DFT results

Task: estimate the r²SCAN result for BaAgF<sub>6</sub> [P-1, no. 2].
Answer: E<sub>f</sub> -2.26 eV atom⁻¹

Task: estimate the r²SCAN result for BaAlBO<sub>4</sub> [I-4, no. 82].
Answer: E<sub>f</sub> -3.08 eV atom⁻¹

Task: estimate the r2SCAN+rVV10 result for Cs<sub>2</sub>ScIBr<sub>6</sub> [Fm-3m, no. 225] (nonmagnetic calculation).
Answer: E<sub>f</sub> -1.44 eV atom⁻¹

Q: What does r2SCAN+rVV10 give for KOsO<sub>2</sub>F<sub>2</sub> [P4/mbm, no. 127]?
A: The E<sub>f</sub> is -1.98 eV atom⁻¹.

Q: What does r2SCAN+U give for K<sub>2</sub>Ge<sub>2</sub>O<sub>5</sub> [Pbcn, no. 60] (nonmagnetic calculation)?
A: The E<sub>f</sub> is -1.96 eV atom⁻¹.

Task: estimate the r²SCAN result for Fe<sub>2</sub>SeS<sub>3</sub> [Pc, no. 7].
Answer: E<sub>f</sub> -0.42 eV atom⁻¹

Q: What does r²SCAN give for NiFeSnS<sub>4</sub> [P2/m, no. 10]?
A: The E<sub>f</sub> is -0.44 eV atom⁻¹.

Q: What does r2SCAN+rVV10 give for LiBaAlSb<sub>2</sub> [I-4m2, no. 119]?
A: The E<sub>f</sub> is -0.84 eV atom⁻¹.

Task: estimate the r²SCAN result for AlVO4 [P3121].
Answer: E<sub>f</sub> -2.83 eV atom⁻¹

Task: estimate the PBE result for Cs<sub>2</sub>LiGaF<sub>6</sub> [P-3m1, no. 164].
Answer: E<sub>f</sub> -2.82 eV atom⁻¹

Task: estimate the r²SCAN result for HgHfF<sub>6</sub> [R-3, no. 148].
Answer: E<sub>f</sub> -3.11 eV atom⁻¹

Task: estimate the r²SCAN result for Zr<sub>2</sub>CoH<sub>5</sub> [I4/m, no. 87].
Answer: E<sub>f</sub> -0.46 eV atom⁻¹